Calculated properties

Task: estimate the M06 result for La3SiN3O2 (#42).
Answer: theoretical maximum bandgap in the neighbourhood of the Fermi energy 3.309 eV and theoretical HOMO-LUMO energy gap ΔEHL 3.309 eV

Task: estimate the r2SCAN result for Zr substituting for Mg in Mg2Si (Fm-3m) (1 in 32).
Answer: unit cell dimension a 6.342 Å and change in cell volume per atom 0.183 %

Task: estimate the HSE06 result for the (100) surface of NaLi2AgI4 (I-42m) (13.2 Å film).
Answer: theoretical minimum vertical band gap 3.566 eV

Q: What does HSE06 give for ordered Sn0.125Ge0.25Si0.625 (#111)?
A: The theoretical band-gap energy is 0.72 eV.

Q: What does TASK give for a neutral vacant S site (site 3 of 3) in La3CoGaS7 (#173) (24-atom simulation cell)?
A: The M_tot per cell is 6 Bohr magnetons and the largest on-site spin moment is 2.527 Bohr magnetons.

Task: estimate the r²SCAN+SOC result for HgP2 (#8) (remark: doubtful).
Answer: CBM effective mass 0.26 m0

Q: What does TPSS give for a neutral Ti-on-Mg antisite (site 2 of 2) in Mg7TiH16 (Fm-3m) (24-atom cell) (remark: doubtful)?
A: The spin polarization near the Fermi level is -9.87 %.

Q: What does r2SCAN give for Au substituting for Pd in ScPtPdNi (Pmmm) (1 in 8)?
A: The ΔE_sub is 0.19 eV.

Q: What does HSE06 give for the (100) surface of AgPb2ClBr4 (C2/m) (17.8 Å film)?
A: The theoretical minimum vertical band gap is 3.141 eV.

Task: estimate the HLE16 result for the (11-20) surface of InSbSnS (R3m) (4.8 Å film).
Answer: theoretical band-gap energy 1.40 eV

Task: estimate the r2SCAN result for the InAl2P2As(010) surface (#8) (film thickness 8.0 Å).
Answer: ionization energy 5.77 eV

Q: What does HSE06 give for CuAgHgSiSe2Te2 (#39)?
A: The theoretical band-gap energy is 1.24 eV.

Q: What does r2SCAN give for W2FeB2 (#127)?
A: The net spin moment is 0.42 μB per atom.

Q: What does PET-OMat-S (machine-learned potential) give for neutral antisite Ta on the Ti sublattice (site 3 of 3) in Ti3TaWC5 (#160) (40-site supercell, all Δμ = 0 relative to the elemental phases)?
A: The defect formation energy is 0.72 eV.

Q: What does HSE06 give for Ge replacing Al (next to 4 As) in Ga5Al2P3As4 (#1) (1 out of 4)?
A: The theoretical maximum bandgap in the neighbourhood of the Fermi energy is 1.526 eV and the theoretical HOMO-LUMO energy gap ΔEHL is 0.000 eV.

Task: estimate the r2SCAN result for a (100) film of ZrRh2 (approximately 11 Å thick, with As on the outermost Rh sites).
Answer: theoretical band-gap energy 0.00 eV

Q: What does AM05 give for the Y3ScAl4(110) surface (#123) (film thickness 7.4 Å) (remark: doubtful: it includes the strain energy of another functional's geometry)?
A: The surface energy is 1.39 J/m2.

Q: What does r2SCAN give for the Cs2RbAsF6(110) surface (#225) (film thickness 10.0 Å)?
A: The electron affinity (EA) is 1.12 eV.

Task: estimate the HSE06 result for Cd3Hg2ZnTe6 (#6).
Answer: theoretical maximum bandgap in the neighbourhood of the Fermi energy 0.917 eV and theoretical HOMO-LUMO energy gap ΔEHL 0.917 eV

Task: estimate the MS1 result for LaMo11Ir4 (#71) (pair in the close arrangement) (remark: doubtful: the cell's symmetry or starting geometry may have kept it from a lower structure).
Answer: electronic density of states near the Fermi level (within about 0.4 eV) 1.102 states/eV per atom

Task: estimate the optB88-vdW result for S replacing N in Ti3Ga2N (#213) (1 out of 4) (remark: doubtful: it includes the strain energy of another functional's geometry).
Answer: ΔE_sub 1.20 eV

Q: What does vdW-DF give for Li replacing Ca in CaCu2O3 (#59) (1 out of 8)?
A: The electronic density of states near the Fermi level (within about 0.4 eV) is 0.266 states/eV per atom.

Task: estimate the HSE06+D3(BJ) result for a sheet of NbMoSe3Te (#31) (3 ML).
Answer: electronic density of states near the Fermi level (within about 0.2 eV) 0.526 states/eV per atom

Q: What does HSE06 give for neutral antisite Se on the Ge sublattice in Na2Ga2GeSe6 (#43) (44-atom simulation cell)?
A: The average outward relaxation of the first-neighbor shell around the defect is 0.129 Å and the largest host-atom relaxation distance is 0.544 Å.

Task: estimate the r²SCAN+D3(BJ) result for the (110) surface of Hf5Zn (P4/mmm) (6.7 Å film).
Answer: electronic density of states near the Fermi level (within about 0.2 eV) 1.324 states/eV per atom

Q: What does HSE12s give for a neutral vacant Ge site (site 3 of 4) in Sn3Ge4C (#156) (32-atom simulation cell)?
A: The electronic density of states near the Fermi level (within about 0.4 eV) is 0.210 states/eV per atom.

Task: estimate the HSE06 result for the TiGe2(11-20) surface (#180) (film thickness 10.6 Å).
Answer: E_vac − EF 3.93 eV

Task: estimate the r2SCAN result for the TlNiO3(001) surface (#62) (film thickness 5.2 Å).
Answer: mean NN distance 1.945 Å, height difference between the highest and lowest nuclei in the film 4.355 Å and shortest nearest-neighbor distance 1.839 Å

Task: estimate the PET-OMAD-S (machine-learned potential) result for a neutral Ga vacancy (9-fold site) in Mg4LaGa3 (P4/mmm) (32-atom cell, from the pure elements).
Answer: defect formation energy 1.26 eV

Task: estimate the PET-MAD-S 1.6+D3(BJ) (machine-learned potential) result for ordered Sn0.5Ge0.5Te2 (#82).
Answer: bulk modulus 19 GPa

Q: What does HSE06 give for W replacing Ta in TaNb2AlB8 (#191) (1 out of 4)?
A: The electronic density of states near the Fermi level (within about 0.4 eV) is 0.221 states/eV per atom.

Q: What does HSEsol give for the (11-20) surface of CdTiTeO6 (P312) (7.7 Å film)?
A: The ionization energy is 8.48 eV.